According to BEEF-vdW, Cs2MgCdAs2 (P-4m2) has a mean atomic volume of 33.4 Å^3/atom.
At the r²SCAN level, Mg2Zn2S3Te (R3m) (+0.75% biaxial strain in the (0001) plane) shows a calculated band gap of 0.85 eV.